Simulation summary

LuCuO3(201) surface (Pnma) / r2SCAN+U / surface energy 1.34 J/m²
Sn7WO16(101) surface (Immm) / r2SCAN meta-GGA / surface energy 1.03 J/m²